LAK run on tetragonal ZrCoNiSi₂ [I4̄m2], under uniaxial strain of +2% in the [001] direction finished: mean density of states in a window of roughly ±0.2 eV centred on E_F = 0.366 states/eV per atom, spin polarization near the Fermi level = 8.51 %, highest spin magnetic moment among all atomic sites = 1.177 μB
DFT-r2SCAN run on tetragonal Cu₂ZnCl₄ [I4̄2m] (remark: without LO-TO splitting) finished: maximum zone-center phonon frequency (no LO-TO splitting) = 284 cm-1
DFT-PBEsol run on chalcopyrite CdSiAs2 [I-42d], +1% biaxial strain in the (100) plane finished: average volume per atom = 24 Å³/atom
DD-r²SCANH run on rhombohedral Sc₂InAlN₄ [R3̄m], +0.75% isotropic strain within the (0001) plane finished: computed band gap = 2.6 eV
LDA (VWN) run on orthorhombic HfTiGe₄ [Amm2], +2.4% isotropic strain within the (001) plane finished: mean density of states in a window of roughly ±0.2 eV centred on E_F = 0.358 states/eV per atom
DFT-PBEsol run on triclinic CsGeSe₃ [P1̄], in the CsSnSe₃ lattice finished: lowest zone-centre optic mode frequency (negative when imaginary) = 35.26 cm-1
DFT-PBEsol run on GaNbO4 [I-4] (remark: without LO-TO splitting) finished: maximum zone-center phonon frequency (no LO-TO splitting) = 1014 cm-1
PET-OMAD-S (machine-learned potential) run on trigonal Hg₂Zn₄S₃Te₃ [P3m1] finished: B_0 = 53 GPa
BLYP run on tetragonal Pb₄CdTe₅ [I4/m] (remark: doubtful: the gap is so narrow that the bands may be inverted) finished: m_e* = 0.17 m0
HSE06+D3(BJ) run on As4Te3 [R-3m], at 1.5 GPa finished: computed band gap = 0.0 eV
DFT-r2SCAN run on monoclinic SiCO₂Cl [C2/m] finished: formation energy per atom = -1.0 eV/atom
RPA@r²SCAN run on Rh3Ni [P-6m2] (remark: not the ground state; doubtful) finished: formation energy per atom = 0.1 eV/atom
DFT-r2SCAN run on Pb5S4Te [P3m1] finished: lowest zone-centre optic mode frequency (negative when imaginary) = 10.27 cm-1
DFT-r2SCAN run on Cu3Au-type Mn₃Pt, under uniaxial strain of -1.2% in the [110] direction finished: lowest zone-centre optic mode frequency (negative when imaginary) = 131.0 cm-1
DFT-r2SCAN run on rhombohedral Pt₂Au₃ [R3̄m], (0001)-plane biaxial strain: +2%, cell clamped out of plane finished: computed band gap = 0.0 eV
DFT-PBEsol run on trigonal Be₃Hg₂ZnSe₆ [P3m1] finished: Voigt–Reuss–Hill shear modulus = 24.19 GPa, E_Hill = 64.26 GPa, elastic stiffness c11 = 88.91 GPa, elastic stiffness c12 = 40.75 GPa, elastic stiffness c13 = 41.64 GPa, elastic stiffness c33 = 149.1 GPa
PET-OMAD-S (machine-learned potential) run on trigonal In₃GaAl₂N₆ [P3m1], +2.4% isotropic strain within the (0001) plane (remark: without LO-TO splitting) finished: maximum zone-center phonon frequency (no LO-TO splitting) = 747 cm-1
SevenNet-0 (machine-learned potential) run on CdLa3Y2 [P4/mmm] (remark: without LO-TO splitting) finished: maximum zone-center phonon frequency (no LO-TO splitting) = 102 cm-1
DFT-r2SCAN run on trigonal CuInSe₂ (copper indium selenide) [P3m1] finished: lowest zone-centre optic mode frequency (negative when imaginary) = 34.35 cm-1, lattice thermal conductivity at 300 K, averaged over x, y and z = 3.913 W/(m·K), lattice thermal conductivity perpendicular to the c axis at 300 K = 4.796 W/(m·K), average lattice thermal conductivity of the isotopically pure crystal at 300 K = 3.935 W/(m·K) [measured: CuInSe2 (I-42d): thermal conductivity 3.7 W/(m K) (298 K); CuInSe2 (chalcopyrite, I-42d): thermal conductivity 3.7 W/(m K) (300 K)]
PET-OMat-S (machine-learned potential) run on Y2AgCu3 [P4mm] finished: Voigt–Reuss–Hill shear modulus = 25.91 GPa, E_Hill = 70.19 GPa, elastic stiffness c11 = 102.3 GPa, elastic stiffness c12 = 63.74 GPa, elastic stiffness c13 = 68.76 GPa, elastic stiffness c33 = 121.2 GPa
SOGGA run on SnV3C2Ge2 [Pmm2] finished: average volume per atom = 17 Å³/atom
DD-r²SCANH+SOC run on Rb2HfBrI5 [I4mm] finished: computed band gap = 3.8 eV
DFT-PBEsol run on tetragonal Hf₄RhPd [P4/mmm] finished: room-temperature resistivity = 26 μΩ-cm
optB86b-vdW run on Mg2Pb2SnS5 [R3m] finished: directionally averaged hole effective mass (harmonic mean) = 0.297 m0